Within r2SCAN meta-GGA, RhAg2Ga8 (C2/m) is found to have a unscreened plasma energy of free electrons of 5.16 eV, a least unscreened plasma energy over polarisations of 4.08 eV, a lowest plasmon of 14.10 eV, a plasmonic quality −ε1/ε2 at 633 nm of 0.25, a sunlight absorbed by an opaque piece of 31 % and a daylight through a 10 nm film of 11 %.
BaAuAlGe2 (I4mm, no. 107) was studied in r2SCAN meta-GGA, where its states at the Fermi level equals 0.30 per eV per atom.
Within r2SCAN+U, CoTi4(PO4)6 (R-3, no. 148) is found to have a site moments (Co) of 2.69 μB.
Within r2SCAN meta-GGA, the 189Os Mössbauer spectrum of OsGe2 (C2/m, no. 12) is found to have an isomer shift against a source of ¹⁸⁹Ir (Os) of 0.76 mm/s.